Calculated properties

## monoclinic hafnium oxide, Pb(Hf) defect, charge 0
r2SCAN meta-GGA results
remark: such values missed their lab check, which had only other elements; the frozen core may make Hf's shifts 10 to 20% too large
initial-state chemical shift of the hafnium 4f binding energy for one atom 3.3 Å from the centre of the defect, referenced to the perfect lattice: -0.05 eV
initial-state Hf 4f BE shift vs. pristine bulk (one atom at 3.5 Å from the defect center, lower-valued of 2 distinct environments there): -0.08 eV
initial-state Hf 4f core-level binding energy shift relative to the pristine crystal, averaged over 4 atoms at 3.5 Å from the defect center (higher value of 2 inequivalent site types at that distance): -0.02 eV
initial-state chemical shift of the hafnium 4f binding energy for one atom 3.6 Å from the centre of the defect, referenced to the perfect lattice: -0.05 eV